First-principles data

C on the Si site at the tetragonal MoSi₂(110)/Ru(0001) coincidence interface, one solute atom per 1.24 nm², matched at 7:19 surface cells, rotated by 4.2°, Ru strained by 1.6% and 1.3% / DFT-PBEsol (remark: not checked against measurements; an idealized interface, with no sites tried inside the Ru; the solute relaxes over 1 Å off that site) / segregation energy from a substitutional site in bulk MoSi2 (negative if bound) (most stable site): -1.34 eV